[r²SCAN shifted to the HSE06 gap] monoclinic RaLaZnRuO6 (space group #8): principal refractive index at 589 nm (axis inclined 37° to c) = 2.54, refractive index at 589 nm for light polarized at 29° to a = 2.55, n (λ = 589 nm, E at 35° to b) = 2.59
[r²SCAN+rVV10 shifted to the HSE06 gap] monoclinic Tl2(SeO3)3 (space group #14): long-wavelength index of refraction = 2.02, optical permittivity ε_opt = 4.07, RI at 589 nm = 2.09, optical birefringence (λ → ∞) = 0.101, double refraction for 589 nm light = 0.106, Abbe number Vd = 19
[DFT (r2SCAN)] orthorhombic Y2SnSi (space group #38): avg. Bader charge (Y) = 1.53 e, avg. Bader charge (Sn) = -1.45 e, avg. Bader charge (Si) = -1.61 e
[DFT (r2SCAN)] tetragonal Sc4Ge2C (space group #139): dNN(Sc–C) = 2.16 Å, dNN(Sc–Ge) = 2.79 Å
[DFT (r2SCAN)] tetragonal Fe4CoSi (space group #123): ε1 at 633 nm = -0.17, absorptive part ε2 of the complex permittivity for 633 nm light = 30
[DFT (r2SCAN)] rhombohedral Cu9S5: ε1 at 633 nm = 11, absorptive part ε2 of the complex permittivity for 633 nm light = 5.0
[hybrid DFT (HSE06)] YClF2 (space group Cmcm): calculated band gap Eg = 6.5 eV
[DFT (r2SCAN)] monoclinic MgAgAl3 (space group #11): ε1 at 633 nm = -27, absorptive part ε2 of the complex permittivity for 633 nm light = 33
[DFT (r2SCAN)] K2Mg2TeO6 (space group C2/m): elastic tensor component C11 = 179 GPa, elastic tensor component C12 = 62.5 GPa, elastic tensor component C13 = 21.7 GPa, elastic tensor component C22 = 207 GPa, elastic tensor component C23 = 26.3 GPa, elastic tensor component C33 = 146 GPa
[r²SCAN+rVV10] C7H8Cl2O4 (space group C2): effective electron mass at 18° to the a* axis = 4.4 mₑ, conduction-band effective mass along b = 13 mₑ, electron effective mass at 18° from the c axis = 26 mₑ
[DFT (r2SCAN)] Rb2NpO5 (space group P4/mmm): atomic volume = 21 Å³ per atom
[r²SCAN+rVV10] CuAt (space group I4/m): calculated Eg^dir = 0.60 eV, calculated Eg^SOC = 0.32 eV, calculated spin-orbit-corrected direct band-gap energy = 0.32 eV